{"compound": "Tl5BiF8", "space_group": "R-3m", "method": "r²SCAN", "mean Bader basin volume (Tl) [Å³]": 34.1, "mean Bader basin volume (Bi) [Å³]": 17.7, "mean Bader basin volume (F) [Å³]": 18.1}
{"compound": "Ti4NiSi", "space_group": "P4/mcc", "method": "r²SCAN", "mean Bader basin volume (Ti) [Å³]": 13.3, "mean Bader basin volume (Ni) [Å³]": 18.1, "mean Bader basin volume (Si) [Å³]": 20.3}
{"compound": "NbFeGe", "space_group": "Pnma", "method": "r²SCAN", "mean Bader basin volume (Nb) [Å³]": 14.8, "mean Bader basin volume (Fe) [Å³]": 12.4, "mean Bader basin volume (Ge) [Å³]": 17.0}
{"compound": "CaAgBi", "space_group": "P6_3mc", "method": "r2SCAN+rVV10", "mean Bader basin volume (Ca) [Å³]": 14.9, "mean Bader basin volume (Ag) [Å³]": 25.3, "mean Bader basin volume (Bi) [Å³]": 38.0}
{"compound": "NaSc5Te8", "space_group": "C2/m", "method": "r2SCAN+rVV10", "mean Bader basin volume (Na) [Å³]": 14.0, "mean Bader basin volume (Sc) [Å³]": 11.8, "mean Bader basin volume (Te) [Å³]": 44.9}
{"compound": "MgPd5P", "space_group": "P4/mmm", "method": "r²SCAN", "mean Bader basin volume (Mg) [Å³]": 5.4, "mean Bader basin volume (Pd) [Å³]": 17.6, "mean Bader basin volume (P) [Å³]": 12.2}
{"compound": "Ca2Ir3PdGe4", "space_group": "P-4m2", "method": "r²SCAN", "mean Bader basin volume (Ca) [Å³]": 13.2, "mean Bader basin volume (Ir) [Å³]": 24.2, "mean Bader basin volume (Pd) [Å³]": 19.2, "mean Bader basin volume (Ge) [Å³]": 15.8}
{"compound": "Ac3TaO7", "space_group": "Cmcm", "method": "r²SCAN", "mean Bader basin volume (Ac) [Å³]": 21.6, "mean Bader basin volume (Ta) [Å³]": 9.2, "mean Bader basin volume (O) [Å³]": 15.0}